Within r2SCAN+rVV10, TiP2Se6 in R3 is found to have an exfoliation energy of 15.7 meV/Å^2 and a non-dispersion part of the exfoliation energy of 3.1 meV/Å^2.
Bi2MnTe4 in R-3m was studied in r2SCAN+rVV10, where its exfoliation energy equals 18.9 meV/Å^2 and its non-dispersion part of the exfoliation energy equals 4.19 meV/Å^2.
Within r2SCAN+D4, Al1 Ge1 Te1 in R-3m is found to have an exfoliation energy of 12.1 meV/Å^2.
Li2TcCl6 in R-3 was studied in r2SCAN+rVV10, where its exfoliation energy equals 12.3 meV/Å^2 and its non-dispersion part of the exfoliation energy equals 2.33 meV/Å^2.
CrTeSe in P3m1 was studied in r2SCAN+rVV10, where its exfoliation energy equals 23.3 meV/Å^2.
Within r2SCAN+rVV10, As2 Ba4 I1 in R-3m is found to have an exfoliation energy of 33.9 meV/Å^2.
Bi2 O1 Se2 in C2/m was studied in r2SCAN+D4, where its exfoliation energy equals 24.6 meV/Å^2 and its non-dispersion part of the exfoliation energy equals 12.26 meV/Å^2.
Within r2SCAN+rVV10, Ni1 S4 Ta2 in P-3m1 is found to have an exfoliation energy of 25.1 meV/Å^2.
Within r2SCAN+D4, As1 S1 in Pbcn is found to have an exfoliation energy of 23.9 meV/Å^2 and a non-dispersion part of the exfoliation energy of 10.76 meV/Å^2.
Within r2SCAN+rVV10, Bi2 S2 Se1 in R-3m is found to have an exfoliation energy of 17.4 meV/Å^2.
Within r2SCAN+rVV10, O2 Pb1 Sr1 in P2₁/m is found to have an exfoliation energy of 39.9 meV/Å^2.
Mn2 Nb1 S6 in R-3 was studied in r2SCAN+rVV10, where its exfoliation energy equals 20.7 meV/Å^2 and its non-dispersion part of the exfoliation energy equals 3.65 meV/Å^2.
Within r2SCAN+rVV10, As1 Sc1 Te3 in P2₁/m is found to have an exfoliation energy of 18.7 meV/Å^2 and a non-dispersion part of the exfoliation energy of 4.19 meV/Å^2.
In1 S1 in P6₃/mmc was studied in vdW-DF3-opt2, where its exfoliation energy equals 17.3 meV/Å^2, its single-layer E_vac − E_VBM (E_vac − EF for a metal) equals 6.609 eV, its total magnetic moment per area of an isolated single layer equals 0 μB per nm², its computed difference between the minimum direct gap and the fundamental band gap of the freestanding monolayer equals 0.10 eV and its computed Eg(monolayer) − Eg(bulk) equals 1.12 eV.
Within r2SCAN+rVV10, tungstenite (WS₂) in P6₃/mmc is found to have an exfoliation energy of 22.8 meV/Å^2 and a non-dispersion part of the exfoliation energy of 2.04 meV/Å^2.
Ga2 Ni1 Se4 in P-3m1 was studied in r2SCAN+rVV10, where its exfoliation energy equals 16.4 meV/Å^2 and its non-dispersion part of the exfoliation energy equals 2.86 meV/Å^2.
Within r2SCAN+rVV10, I5 La1 Mg1 in Cmcm is found to have an exfoliation energy of 12.2 meV/Å^2.
Ni1 Sr4 in Cmce was studied in r2SCAN+rVV10, where its exfoliation energy equals 49.25 meV/Å^2.
Within r2SCAN+rVV10, In1 Sb1 Se1 in Pm is found to have an exfoliation energy of 15.9 meV/Å^2 and a non-dispersion part of the exfoliation energy of 4.69 meV/Å^2.
rhombohedral Sb₂Te₃ was studied in r2SCAN+D4, where its exfoliation energy equals 16.5 meV/Å^2, its single-layer E_vac − E_VBM (E_vac − EF for a metal) equals 5.085 eV, its total magnetic moment per area of an isolated single layer equals 0 μB per nm², its computed difference between the minimum direct gap and the fundamental band gap of the freestanding monolayer equals 0.03 eV and its computed Eg(monolayer) − Eg(bulk) equals 0.56 eV.
As1 Ca2 in R-3m was studied in optB86b-vdW, where its exfoliation energy equals 50.1 meV/Å^2.
1T-NbTe₂ was studied in r2SCAN+rVV10, where its exfoliation energy equals 24.26 meV/Å^2.
Si2 Te1 in Cmcm was studied in r2SCAN+rVV10, where its exfoliation energy equals 20.3 meV/Å^2, its single-layer E_vac − E_VBM (E_vac − EF for a metal) equals 4.15 eV, its total magnetic moment per area of an isolated single layer equals 0 μB per nm², its computed Eg(monolayer) − Eg(bulk) equals 0.00 eV and its work function difference ΔΦ between the two faces of a free-standing layer equals 0.00 eV.
Within optB86b-vdW, Nb2 Te1 in P4/nmm is found to have an exfoliation energy of 33.3 meV/Å^2.
Within r2SCAN+rVV10, Gd1 I6 Sb1 in C2 is found to have an exfoliation energy of 11.7 meV/Å^2 and a non-dispersion part of the exfoliation energy of 2.08 meV/Å^2.
Within r2SCAN+D4, Se5 Ta1 in Cmcm is found to have an exfoliation energy of 14.6 meV/Å^2 and a non-dispersion part of the exfoliation energy of 4.07 meV/Å^2.
Within r2SCAN+rVV10, I1 La1 Pd1 in P-3m1 is found to have an exfoliation energy of 13.49 meV/Å^2.
Within r2SCAN+rVV10, As1 Bi3 S6 in P2₁/m is found to have an exfoliation energy of 43.7 meV/Å^2, a single-layer E_vac − E_VBM (E_vac − EF for a metal) of 5.559 eV, a total magnetic moment per area of an isolated single layer of 0 μB per nm², a computed difference between the minimum direct gap and the fundamental band gap of the freestanding monolayer of 0.02 eV and a computed Eg(monolayer) − Eg(bulk) of 0.53 eV.
Within r2SCAN+rVV10, 2H-NbS2 in P63/mmc is found to have an exfoliation energy of 22.9 meV/Å^2.
Within r2SCAN+rVV10, Al2 Ca1 S4 in P-3m1 is found to have an exfoliation energy of 15.1 meV/Å^2 and a non-dispersion part of the exfoliation energy of 3.19 meV/Å^2.
Within r2SCAN+U+rVV10, Cu2 Mo1 O7 Se1 in P2₁/c is found to have an exfoliation energy of 48.2 meV/Å^2.
Within r2SCAN+D4, As2 Hg1 in C2/m is found to have an exfoliation energy of 28.0 meV/Å^2.